Y2SiCl2 in P-3m1
functional: r2SCAN+rVV10
one-dimensional r.m.s. amplitude of vibration of yttrium atoms at 0 K: 0.040 Å
one-dimensional r.m.s. amplitude of vibration of silicon atoms at 0 K: 0.050 Å
one-dimensional r.m.s. amplitude of vibration of chlorine atoms at 0 K: 0.057 Å